Calculated properties

## Ti/Cu(111) (single adatom, 1.5% biaxial tensile strain)
r2SCAN+rVV10 results
remark: this method missed its lab check on metal adatoms
ΔE_ads from the free atom (negative = exothermic): -3.420 eV